Formula; Space group; System; Method; Remark; Result
the reaction cyclo[CH(SiI3)CHCHCHCH]* → (Cp)* + SiI3* on Co/Si-terminated CoSi2(110); -; -; rev-vdW-DF2; -; "Si-C separation at the saddle point for the dissociating bond 2.36 Å; ν‡ (magnitude of the imaginary frequency, fixed slab) 171 cm-1; net QTAIM charge on the adsorbate in the transition state -0.73 e; change in forward activation energy on including zero-point energy -0.06 eV"
amorphous SiO2 with 4.1 F per nm²; -; "C atom (bonded to 2 H, N and C; C-N 1.46 Å, C-C 1.52 Å; one of 7 alike) of intact adsorbed Hf(NEt2)4, coverage 0.69 per nm²"; PBEsol ΔSCF on r2SCAN+rVV10 geometries; "not checked against measurements; one small patch, and a learned potential made the glass; the surface is metastable, as it has a lower form"; core-level C 1s binding-energy shift (relative to C bonded to 2 H, N and C in gaseous Hf(NEt2)4, a mean over 8 such atoms) 0.44 eV
SiC; F-43m, no. 216; B replacing Si at a full screw dislocation, Burgers vector 1/2⟨110⟩, line along ⟨110⟩, core structure: glide set, reconstructed with a double period, one defect per 12.3 Å of line; DFT (r2SCAN); this method missed its lab check in Si; "dislocation binding energy with the Fermi level at the middle of the band gap, positive if attractive, defect charge -1 in the bulk and +1 at the dislocation core 1.35 eV; binding energy to the dislocation in charge state +1 (positive = attractive) 2.93 eV; binding energy to the dislocation in charge state 0 (positive = attractive) 1.80 eV; binding energy to the dislocation in charge state -1 (positive = attractive) 0.64 eV"
In-Ga-Zn oxide (amorphous, 1:2:1 metal atomic ratio); -; "Ga atom (bonded to 4 O; 3.16 Å from the defect) at an O vacancy (charge +2; the missing O was bonded to 1 In and 2 Ga; nearest metals In at 2.4 Å, Ga at 2.4 Å, Zn at 2.7 Å, Zn at 2.8 Å and Zn at 3.0 Å)"; DFT (r2SCAN); "not checked against measurements; a learned potential made the glass; without the cell's charged background, about 0.2 eV higher per unit of positive charge; with the core hole its sign may differ"; "initial-state Ga 1s core-level binding energy shift relative to the Ga average in the defect-free film -0.10 eV; Ga 1s binding energy shift in the initial-state approximation, relative to the same atom without the defect 0.09 eV"
gaseous Zr(OH)2; -; name: dihydroxozirconium; binary-encounter-Bethe (BEB) theory on G0W0 levels//ωB97X-D3(BJ); "not checked against measurements; a ground state's spin is unsure"; "k_ion (Maxwellian electrons, kBT = 2 eV) 1.6e-15 m³/s; k_ion (Maxwellian electrons, kBT = 3 eV) 7e-15 m³/s; k_ion (Maxwellian electrons, kBT = 5 eV) 2.7e-14 m³/s; k_ion (Maxwellian electrons, kBT = 10 eV) 9.5e-14 m³/s"
interstitial chlorine in amorphous In2O3; -; site-averaged value; DD-PBE0 + transition-state theory with r2SCAN prefactors; "a learned potential made the glass; not checked against measurements; a lower hop is often missed; one hop doesn't show how mobile it is"; "log10 of the lowest-barrier Cl jump rate, s⁻¹, charge state -1, T = 100 °C -10.7; log10 of the lowest-barrier Cl jump rate, s⁻¹, charge state -1, T = 250 °C -3.9; log10 of the lowest-barrier Cl jump rate, s⁻¹, charge state -1, T = 400 °C -0.1"
zinc-blende GaAs; F-43m, no. 216; oxygen–magnesium defect pair (OAs–MgGa), charge -2, Cs symmetry, local vibrational mode: the 3rd highest of 3; PBEsol at r2SCAN's lattice; -; vibrational wavenumber in the harmonic approximation using a cell with 64 sites and a single k point 304 cm-1
hydroxylated (1-102) face of α-Al2O3 with 4.1 singly coordinated and 4.1 multiply coordinated OH groups per nm²; -; "band of the O-H stretch of OH bonded to Al and Hf (the higher in wavenumber of 2 such; one mode per cell) at the reacting site after the step O-H* + HfCl4 → O-HfCl3* + HCl, simulation cell of 1.2 nm²"; DFT-PBEsol; "such values missed their lab check in r2SCAN+rVV10; the product may have lower forms"; vibrational frequency in the harmonic approximation 3705 cm-1
bare TiN(100) surface; -; "surface Ti atom (bonded to 5 N, and to F and W of the adsorbate; 0.1 Å above the adsorbate-free surface's top heavy atom; one of 2 alike) beside the adsorbed product of the step WF5* → WF4* + F* (earlier: WF6 dissociates at its bond to F), θ = 0.86 nm⁻²"; RPBE ΔSCF on r2SCAN+rVV10 geometries; "its lab check passed, but had no case like this; the product may have lower forms"; titanium 2p3/2 core-electron binding energy shift (ΔCEBE) from the same level in the substrate 0.00 eV
w-AlN; -; vacancy–calcium defect pair (VN–CaAl), spin magnetic moments of 0 and 1 μB in charge states 0 and -1, respectively; DD-r2SCAN; such barriers missed their lab check, and real ones can be far lower; electron capture barrier from Marcus theory (initial charge state 0) 0.14 eV
Ti interstitial in a-Al3O3N; -; charge state 0, averaged over cells; PBEsol on r2SCAN geometries; "not checked against measurements; a learned potential made the glass; charge or spin leaves the guest in some cells"; migration barrier over 10 Å from the lowest-energy site 2.84 eV
reaction HCOOH* → HCO* + OH* on Rh(111) precovered with 1.9 (MeCp) per nm²; -; A = 1.57 nm²; rev-vdW-DF2; "this method missed its lab check on clean surfaces' barriers; the clean surface's cell may differ in width"; difference in gas-referenced transition-state energy between the covered and clean surfaces (covered − clean) -0.06 eV
gaseous Ga(NMe3); -; name: (trimethylamine)gallium; binary-encounter-Bethe (BEB) theory on G0W0 levels//ωB97X-D3(BJ); not checked against measurements; electron energy at which the ionization cross section peaks 66 eV
V_O in a-In-Ga-Sn-O (In:Ga:Sn = 1:1:1); -; mean over sites, Fermi level at the conduction band minimum, against ½O2; HISS; "a learned potential made the glass; not checked against measurements; some of its traps are shallow in r2SCAN, and may ionise in a larger cell"; formation energy at charge 0 3.54 eV
elementary step Al(CH3CH(CH2)CH3)F2* → AlF2* + CH3CH(CH2)CH3* on Al-terminated D0_23 ZrAl3(110); -; -; harmonic transition-state theory on RPBE//rev-vdW-DF2; -; "base-10 logarithm of the forward reaction rate constant in s⁻¹ at 200 °C 6.8; base-10 logarithm of the forward reaction rate constant in s⁻¹ at 300 °C 7.9; base-10 logarithm of the forward reaction rate constant in s⁻¹ at 400 °C 8.7; log₁₀(k_−1/s⁻¹), reverse step, per site with θ = 1 for each reacting adsorbate, T = 300 °C 10.2; log₁₀ of the surface reaction probability per collision from the gas phase at 300 °C -0.1"
aqueous reaction in which water splits the Si-O bond of the Al-silicate cluster Si(OH)3-OAl(OH)2(H2O); -; 3 additional explicit water molecules, pure water, associative mechanism; LC-ωPBE-D3(BJ)/SMD//B3LYP-D4; "this method missed its lab check; the change with temperature is unreliable; the metal has fewer neighbors than in many solids, so may react far more easily than its film; the metal may hold too few waters; forms with a further bridge, which can be much lower, were left out"; "log10 k (Eyring, per bond, k in s⁻¹, 80 °C, pure water) 1.9; log10 k (Eyring, per bond, k in s⁻¹, 160 °C, pure water) 3.0"
CHF3 adsorbate on a substrate-free WS2 monolayer; -; coverage 0.72 × 10¹⁴ cm⁻², molecular state; RPBE-D3//r2SCAN+rVV10; not checked against measurements; adsorption energy E_ads (negative = exothermic) -0.16 eV
amorphous In-Zn oxide (In:Zn = 2:1); -; "In atom (bonded to 6 O; 3.85 Å from the defect) at an O vacancy holding one H (charge -1; as H on metal; the missing O was bonded to 2 In and 1 Zn; nearest metals In at 1.4 Å, In at 2.0 Å, Zn at 3.1 Å, Zn at 3.2 Å and In at 3.7 Å)"; DFT (r2SCAN); "not checked against measurements; a learned potential made the glass; metals trap two of the electrons, and in HSE06 such forms are almost never as stable as charge +1; includes a lasting rearrangement of the glass; without the cell's charged background, about 0.2 eV higher per unit of positive charge; with the core hole its sign may differ"; "initial-state In 1s core-level binding energy shift relative to the In average in the defect-free film -0.18 eV; In 1s binding energy shift in the initial-state approximation, relative to the same atom without the defect 0.16 eV"
reconstruction of clean monoclinic HfO2(001) in which 2 Cl were then put in place of O at 5.7 per nm²; -; recoil ejection of HfCl2 from the surface, 3.963 eV recoil of HfCl2 as a whole along the outward surface normal, 1 Hf-O and 2 Hf-Cl bonds to the surface, Hf 1.98 Å below the highest atom, 1.06 nm² cell, 0 K, single trajectory, departing fragment = kicked atoms plus any ligands still attached, minus any atoms that broke away; r2SCAN molecular dynamics; may be off, as the trajectory didn't conserve energy well; "restoring force on the departing fragment at 596.02 fs -0.36 eV/Å; restoring force on the departing fragment at 749.02 fs -0.88 eV/Å; restoring force on the departing fragment at 887.02 fs 0.89 eV/Å"
aqueous conversion of [Ge(C2H2O3)(OH)3]⁻ (trigonal bipyramidal, singlet, ligand bound by 1 alcohol O and 1 carboxyl O) to [Ge(C2H3O3)(OH)4]⁻ (trigonal bipyramidal, singlet, ligand bound by 1 carboxyl O, protonated at alcohol O); -; "balanced by liquid water; ligand, in any protonation state: glycolate"; PBE0-D3(BJ)/SMD//B3LYP-D4 with no outer waters; not checked against measurements; standard Gibbs free energy change at 25 °C 27.7 kJ/mol
silylation channel of the gas-phase RuCl4 + SiHCl3 reaction leading to Ru(SiCl3)Cl3 + HCl; -; -; ωB97M-V//ωB97X-D3(BJ); "not checked against measurements; a ground state's spin is unsure"; activation enthalpy ΔH‡ at 298 K for the singlet pathway from isolated reactants 104.5 kJ/mol
bare InP(110); -; etch step SF6(g) → 2 F (each on 1 In) + SF4 (near the surface, with no covalent bond to it) (SF6 breaking its S-F bond), 1.47 nm² cell; transition-state theory on HSE06-D3(BJ)//r2SCAN+rVV10; "not checked against measurements; a spin crossing wasn't calculated"; "log10 of the pseudo-first-order rate constant in s⁻¹ per free site, from the gas at 1 Torr and 25 °C -13.9; log10 of the pseudo-first-order rate constant in s⁻¹ per free site, from the gas at 1 Torr and 250 °C -6.2; log10 of the pseudo-first-order rate constant in s⁻¹ per free site, from the gas at 1 Torr and 600 °C -1.7; log10 of the rate constant (s⁻¹) from the adsorbed state at 25 °C -7.9; log10 of the rate constant (s⁻¹) from the adsorbed state at 250 °C 1.5; log10 of the rate constant (s⁻¹) from the adsorbed state at 600 °C 6.6"
BN; F-43m, no. 216; boron-on-nitrogen antisite (BN), spin magnetic moments of 1 and 2 μB in charge states +1 and 0, respectively; HSE06 + one-dimensional multiphonon theory; "the spin is unsure; such values missed their lab check badly, and real capture can be far faster"; "hole capture cross-section σp at 300 K via direct multiphonon emission, defect charge q = 0 before capture 4.5e-15 cm²; hole capture cross-section σp at 150 K via direct multiphonon emission, defect charge q = 0 before capture 6.1e-15 cm²; hole capture cross-section σp at 450 K via direct multiphonon emission, defect charge q = 0 before capture 4e-15 cm²; Cp (300 K, direct multiphonon capture, defect charge q = 0 before capture) 5.2e-08 cm³/s; Ea of the hole-capture cross-section σp(T) around 300 K (initial charge state q = 0) -0.01 eV"
alpha-GaN; -; iridium interstitial defect (Ir_i), charge 0, spin 1/2, about Cs symmetry, nucleus: Ir with 3 N at 1.99 to 2.44 Å and 5 Ga at 2.21 to 2.58 Å, part of the defect and with the most spin; hybrid DFT (HSE06); "transition-metal guests' couplings missed their lab check; the orbital term is left out, and may be large; the isotropic part lacks core polarization; in a test radical the isotropic part was over 25% off the all-electron value"; anisotropic ¹⁹³Ir hyperfine constant b (A∥ = a + 2b) -17.3 MHz
zinc-blende GaP; -; manganese interstitial defect (Mn_i); r2SCAN with HSE06 band edges; a lower state may be missing; "q_max (stable charge states) 2 e; lowest thermodynamically stable charge state 0.00 e"
N-doped Pca2₁ HfO2 with N substituting on 3.12% of the anion sublattice and compensating O vacancies on 1.56% of O sites; -; biaxially strained (+2%) (111) film, Hf32O61N2 cell, single-domain reversal with O anions crossing the cation planes, through the Pbcm structure; r2SCAN+rVV10; not checked against measurements; "polarisation switching barrier 186.3 meV per formula unit; energy of the polarization-reversed state with respect to the starting state, for a fixed dopant arrangement 16.8 meV per formula unit; spontaneous polarization Ps (half the switched charge along c) 70.8 μC/cm²; Ps along the film normal 40.3 μC/cm²"
a-InZnO (In:Zn = 1:1); -; "O atom (neighbours Zn at 2.02 Å (which has 5 O), Zn at 2.05 Å (5 O), In at 2.23 Å (5 O), In at 2.31 Å (6 O); 2.51 Å from the defect) at an O vacancy with one H 2.0 Å away (charge -1; as H on metal; the missing O was bonded to 3 In and 1 Zn; the metals nearest to the vacant site are Zn at 1.5 Å, In at 2.0 Å, In at 2.3 Å, In at 2.8 Å and In at 3.0 Å)"; DFT (r2SCAN); "not checked against measurements; a learned potential made the glass; it may ionize in a larger cell; metals trap two of the electrons, and in HSE06 such forms are almost never as stable as charge +1; without the cell's charged background, about 0.2 eV higher per unit of positive charge; with the core hole its sign may differ"; "initial-state O 1s core-level binding energy shift relative to the O average in the defect-free film -0.83 eV; O 1s binding energy shift in the initial-state approximation, relative to the same atom without the defect -0.50 eV"
HF-induced splitting of Si(GeH3)(OH)2-GeH3 (SiGe model cluster) at its Si–Ge bond under aqueous conditions; -; explicit solvation by 6 further H2O, 1 mol dm⁻³ etchant, by an associative mechanism; PBE0-D3(BJ)/SMD//B3LYP-D4; this method missed its lab check; "Gibbs free energy of the reactant complex relative to the separated reactants at 25 °C 12.1 kJ/mol; Gibbs free energy of the first transition state (Si-F bond formation) relative to the separated reactants at 25 °C 57.6 kJ/mol; Gibbs free energy of the first intermediate (adduct) relative to the separated reactants at 25 °C 45.1 kJ/mol; free energy of the second transition state (Si–Ge bond breaking) relative to the isolated reactants at 25 °C 50.1 kJ/mol; Gibbs free energy of the second intermediate (bond cleaved, new group on the central atom) relative to the separated reactants at 25 °C 30.6 kJ/mol; free energy of the H-transfer transition state TS3 relative to the isolated reactants at 25 °C 35.6 kJ/mol"
amorphous Ga-Zn oxide (Ga:Zn = 1:5); -; "Zn atom (neighbours O at 1.92, 2.00 and 2.09 Å; H at 1.67 Å; nearest metal Zn at 2.87 Å; 1.67 Å from the defect) at an O vacancy holding two H (charge +2; as one H on metal and a hydroxyl; the missing O was bonded to 4 Zn; nearest metals Zn at 1.9 Å, Zn at 1.9 Å, Zn at 2.3 Å, Zn at 2.9 Å and Zn at 3.1 Å)"; DFT (r2SCAN); "not checked against measurements; a learned potential made the glass; without the cell's charged background, about 0.2 eV higher per unit of positive charge; with the core hole its sign may differ"; "initial-state Zn 1s core-level binding energy shift relative to the Zn average in the defect-free film 1.28 eV; Zn 1s binding energy shift in the initial-state approximation, relative to the same atom without the defect 0.86 eV"
H-decorated O vacancy near the interface of amorphous ZrO2 on amorphous Al2O3; -; distance from interface 1 into the amorphous ZrO2: 5.4 Å; HISS; "one site in one model; a metastable level in HSE06; the glass itself may hold the carrier; includes a wider rearrangement of the stack; its depth differs with its charge; the same calculation in HSE06 missed its lab check"; "(+1/0) charge transition level above the a-ZrO2 VBM 5.09 eV; (0/-1) charge transition level above the a-ZrO2 VBM 4.94 eV"
niobium boride (NbB2); P6/mmm, no. 191; interstitial silver (Ag_i) diffusion; HSE06 on r2SCAN geometries; "not checked against measurements; a hybrid on so coarse a k-mesh is unreliable in a metal"; in-plane migration barrier, (001) plane 4.09 eV
HF-induced Si–Si bond scission in the silicon model cluster SiH(SiH3)2–SiH3 in the aqueous phase; -; microsolvated by 6 additional H2O, c(etchant) = 1 mol/L, direct path without an adduct; B3LYP-D4/C-PCM; this method missed its lab check; Gibbs free energy at 25 °C of the upper point relative to the lower point (points taken from the ωB97M-V barrier) 141.0 kJ/mol